Ge2Bi2Te5 (space group R3m), -0.5% [1-100] uniaxial strain
functional: rev-vdW-DF2
E(ε) − E(0): 0.150 meV atom⁻¹
σ (uniaxial, tension positive): -0.287 GPa

LaYAl2O6 (space group I-42m), +1.5% biaxial strain in the (001) plane
functional: PBE
E(ε) − E(0): 4.232 meV atom⁻¹
average in-plane stress (tensile positive): 4.344 GPa

Ga2SiO5 (space group Pnma), -2% biaxial strain parallel to (010)
functional: MACE-MPA-0 (machine-learned potential)
E(ε) − E(0): 6.119 meV atom⁻¹
average in-plane stress (tensile positive): -4.215 GPa

PbSnTe2 (space group P4/mmm), +1.6% [001] uniaxial strain
functional: WC
E(ε) − E(0): 2.957 meV atom⁻¹
σ (uniaxial, tension positive): 1.901 GPa

ZrS2 (space group P-3m1), -2.25% biaxial strain in the (0001) plane
functional: r²SCAN
remark: doubtful: it includes the strain energy of another functional's geometry
E(ε) − E(0): 31.74 meV atom⁻¹

NbTi3O8 (space group P2/m), -1% biaxial strain parallel to (010)
functional: PBE
E(ε) − E(0): 2.715 meV atom⁻¹
average in-plane stress (tensile positive): -3.556 GPa

ErNi2Si2 (space group I4/mmm), -1.5% biaxial strain parallel to (100)
functional: PBEsol
remark: doubtful
E(ε) − E(0): 5.214 meV atom⁻¹

CdAlGaS4 (space group I-4), (110)-plane biaxial strain: -3%, cell clamped out of plane
functional: MACE-MPA-0 (machine-learned potential)
E(ε) − E(0): 13.82 meV atom⁻¹
average in-plane stress (tensile positive): -3.361 GPa

Bi5Sb3 (space group R3m), [11-20] axis strained by +1.6%, remaining dimensions unchanged
functional: r²SCAN+D4
E(ε) − E(0): 2.047 meV atom⁻¹
σ (uniaxial, tension positive): 1.260 GPa

Te (space group Pm-3m), +1% biaxial strain parallel to (001)
functional: LDA
remark: doubtful
E(ε) − E(0): 1.982 meV atom⁻¹

MoS2, atomically thin sheet, +3.6% equibiaxial in-plane strain
functional: non-SCC DFTB+LJ (tight binding)
E(ε) − E(0): 53.18 meV atom⁻¹
avg. in-plane σ2D (tension > 0): 7.271 N/m

BaSrZr2O6 (space group Amm2), [010]–[001] shear strain: +3%
functional: SevenNet-l3i5+D3(BJ) (machine-learned potential)
E(ε) − E(0): 2.781 meV atom⁻¹
σ_shear: 2.277 GPa

ordered Cd0.25Zn0.75S (space group P3m1), (0001)-plane biaxial strain: +3%, cell clamped out of plane
functional: PET-OMat-S+D3(BJ) (machine-learned potential)
E(ε) − E(0): 17.59 meV atom⁻¹
average in-plane stress (tensile positive): 4.219 GPa

Pt5NiGe3Si (space group Amm2), +2.25% shear strain between [010] and [100]
functional: MACE-MPA-0 (machine-learned potential)
E(ε) − E(0): 1.150 meV atom⁻¹
σ_shear: 1.047 GPa

Li2TaNbO6 (space group Amm2), +3% biaxial strain in the (100) plane
functional: PET-OMAD-S (machine-learned potential)
E(ε) − E(0): 7.957 meV atom⁻¹
average in-plane stress (tensile positive): 2.965 GPa

beta-Y2Si2O7 (space group C2/m), +1% uniaxial strain along [010]
functional: PBE
E(ε) − E(0): 0.483 meV atom⁻¹
σ (uniaxial, tension positive): 1.135 GPa